Computed values

We ran ωB97X-D3(BJ) on the gas-phase addition reaction of OsO4 with HCl giving OsO3(OH)Cl and found that its Hirshfeld charge on the Os in the product is 0.91 e.